Simulation summary

1. Ag4Au4Li3 [Cm, #8]: DFT (r2SCAN) mean Au–neighbor distance (12 nearest neighbors) 2.855 Å, mean Ag–neighbor distance (12 nearest neighbors) 2.857 Å
2. Ag3AuPd4Pt [Imm2, #44]: DFT (r2SCAN) mean Au–neighbor distance (12 nearest neighbors) 2.836 Å
3. Cu3Au5In [Cm]: DFT (PBEsol) mean Au–neighbor distance (12 nearest neighbors) 2.825 Å, mean Cu–neighbor distance (12 nearest neighbors) 2.800 Å
4. AgAu3Pd2Pt5 [Cm, #8]: DFT (r2SCAN) mean Au–neighbor distance (12 nearest neighbors) 2.835 Å, mean Pt–neighbor distance (12 nearest neighbors) 2.828 Å